According to LDA, a free-standing 2D crystal of CrPSe$_{4}$ (+3% in-plane biaxial strain) has a valence band maximum below the vacuum level of 5.40 eV.
At the PBEsol level, a free-standing 2D crystal of CdZnCl$_{4}$ (using the MgZnCl$_{4}$ cell parameters) shows a valence band maximum below the vacuum level of 7.57 eV.
At the r2SCAN+rVV10 level, a free-standing 2D crystal of Ti$_{2}$S$_{3}$Se shows a valence band maximum below the vacuum level of 5.73 eV.
According to PBEsol, a free-standing 2D crystal of Al$_{2}$TeSe (remark: doubtful) has a valence band maximum below the vacuum level of 5.55 eV.
At the PBE level, a free-standing 2D crystal of InS shows a valence band maximum below the vacuum level of 6.34 eV.
At the HSEsol level, a free-standing 2D crystal of SnSe$_{2}$ shows a valence band maximum below the vacuum level of 6.64 eV.
According to PBEsol, a free-standing 2D crystal of BiSbSeTe$_{2}$ (+1% in-plane biaxial strain) (remark: doubtful) has a valence band maximum below the vacuum level of 5.09 eV.
At the HSE06@PBE level, a sheet of WSeTe shows a valence band maximum below the vacuum level of 4.93 eV.
At the HSE06 level, a free-standing 2D crystal of WMoS$_{2}$Se$_{2}$ (remark: doubtful) shows a valence band maximum below the vacuum level of 5.71 eV.
According to HSE06, a free-standing 2D crystal of Sc$_{2}$Te$_{3}$ (uniaxial Δa/a$_{0}$ = -1%, with a the shortest lattice vector) has a valence band maximum below the vacuum level of 5.69 eV.
At the PBE level, a free-standing 2D crystal of AgBiCl$_{4}$ (uniaxially strained by +4% along a shortest lattice vector, transverse dimensions unchanged) shows a valence band maximum below the vacuum level of 6.65 eV.
At the HSE06@PBE level, a free-standing 2D crystal of SnSe (+2% in-plane biaxial strain) shows a valence band maximum below the vacuum level of 4.63 eV.